DFT results

r²SCAN with HSE06 band edges predicts that a Si3N4/AlxGa1−xN (x = 0.25) (0001) gate stack (remark: doubtful; this method missed its lab check) has a barrier from the valence band of Al0.25Ga0.75N to the conduction band of Si3N4 of 4.88 eV.